Computed values

According to r²SCAN, N on the Si site (N$_{Si}$) in beta-Si$_{3}$N$_{4}$ (charge -1, atom: N with 2 N at 1.34 to 1.37 Å, part of the defect) has a net Bader charge on N in the ground state of 0.04 e.